Calculated properties

Compound	Space group	Method	Result	experiment
monoclinic TiO	C2/m	r2SCAN+U	density 4.77 g/cm³; states at Fermi level 0.225 per eV per atom	density 4.93 g/cm³ (α, monoclinic, theoretical density)
monoclinic MnReF6	P2/c, monoclinic	r2SCAN+U	density 5.30 g/cm³; energy above competing phases 25 meV/atom	-
NiCoO3	R3	r2SCAN+U	density 6.27 g/cm³; energy above competing phases 54 meV/atom	-
trigonal K3Mg3Co5Ir4O24	P312, trigonal	r2SCAN+rVV10	density 4.86 g/cm³; energy above competing phases 153 meV/atom; cohesive energy 4.75 eV/atom	-
trigonal Nd2Zr3N3	P3m1, trigonal	r2SCAN	density 7.25 g/cm³; energy above competing phases 111 meV/atom; states at Fermi level 0.51 per eV per atom	-
tetragonal Ni3Ga2Sb4	I-42m, tetragonal	r2SCAN+rVV10	density 7.47 g/cm³; cohesive energy 3.62 eV/atom; states at Fermi level 0.23 per eV per atom	-
Li2Pt5Al	Pbam	r2SCAN	density 15.10 g/cm³; energy above competing phases 45 meV/atom; cohesive energy 5.09 eV/atom; states at Fermi level 0.36 per eV per atom	-
CuMoO4	Cmcm	r2SCAN+U+rVV10	density 4.94 g/cm³; energy above competing phases 68 meV/atom	-
tetragonal RhTaO4	I41md, tetragonal	r2SCAN	density 8.58 g/cm³; energy above competing phases 12 meV/atom; cohesive energy 6.31 eV/atom	-
tetragonal iron(II) molybdate	I41md, tetragonal	r2SCAN+U	density 5.47 g/cm³; energy above competing phases 30 meV/atom	FeMoO4 (β (MnMoO4 type, monoclinic), C2/m): density 4.368 g/cm³ (X-ray density)
orthorhombic PtO(NO3)2	Cmme, orthorhombic	r2SCAN+rVV10	density 4.47 g/cm³; energy above competing phases 144 meV/atom; cohesive energy 3.77 eV/atom; states at Fermi level 0.20 per eV per atom	-
monoclinic Th5FePd14	C2/m, monoclinic	r2SCAN	density 12.22 g/cm³; energy above competing phases 68 meV/atom; cohesive energy 5.42 eV/atom; states at Fermi level 0.25 per eV per atom	-
Sr2HfO3	Immm	r2SCAN	density 6.68 g/cm³; energy above competing phases 114 meV/atom; cohesive energy 6.01 eV/atom; states at Fermi level 0.11 per eV per atom	-
cubic YCu3O3	Im-3, cubic	r2SCAN	density 5.91 g/cm³; energy above competing phases 88 meV/atom; cohesive energy 5.10 eV/atom	-
triclinic Cu2PF	P-1, triclinic	r2SCAN+rVV10	density 5.56 g/cm³; energy above competing phases 91 meV/atom; cohesive energy 4.00 eV/atom; states at Fermi level 0.24 per eV per atom	-
monoclinic Ba2Mg3O5	C2/m, monoclinic	r2SCAN	density 4.92 g/cm³; energy above competing phases 122 meV/atom; cohesive energy 5.11 eV/atom	-